Calculated properties

Within r2SCAN, CoLa2MgC in P4/mmm, No. 123 (at 4 GPa) is found to have a change in volume of -4.799 %. SrMnSn in P4/nmm (at 1.5 GPa) was studied in r2SCAN, where its change in volume equals -3.281 %. Within r2SCAN, Sn4CuPt3Ba2 in P-4m2, No. 115 (at 1.5 GPa) is found to have a change in volume of -1.697 %. Within HSE06, chalcopyrite GaAgTe2 (at 1 GPa) is found to have a change in volume of -2.126 %. Ru2B3 in P63/mmc (at 10 GPa) was studied in r2SCAN, where its change in volume equals -2.981 %. Within r²SCAN+rVV10, CS2 in P42/mnm, No. 136 (at 0.5 GPa) is found to have a change in volume of -6.247 %. Within PBEsol, FeNi5As in P4/mmm (at 5 GPa) is found to have a change in volume of -2.397 %. ordered Mg0.5Zn0.5PbS2 in I-4, No. 82 (at 3 GPa) was studied in PBEsol (remark: doubtful: the cells may differ in a second way, such as a distortion that only some of them made, so their differences needn't come from the stated change), where its change in volume equals -18.48 %. Within r²SCAN+D3(BJ), MgAu2F12 in P-4m2 (at 1 GPa) is found to have a change in volume of -3.517 %. CuCo3Mo3 in R3m, No. 160 (at 4 GPa) was studied in PBEsol, where its change in volume equals -1.684 %. C4Cl3CoO4Si in R3 (at 1.5 GPa) was studied in HSE06+D3, where its change in volume equals -11.80 %. Within r2SCAN, FeY2O4 in I4/mmm, No. 139 (at 6 GPa) is found to have a change in volume of -4.196 %.